Simulation summary

compound, symmetry, method, heat of formation [eV/atom]
As2Be2NaPt4, No. 123, r2SCAN+rVV10, -0.5
Br4CuMn, No. 82, r2SCAN+U+rVV10, -0.7